Calculated properties

With r2SCAN+DMFT at 600 K, we obtain for LuCrO4 (I41/amd) (double counting: following, kelvin: 600) a magnetic ions' share of the states at the poorer edge of the gap by DMFT, taken as 0 if there is no gap or a wide band sets it of 0.00 %.
With r2SCAN, we obtain for the (0001) surface of Al5C3N (P63mc) (remark: may be polar) a surface energy of 1.33 J/m².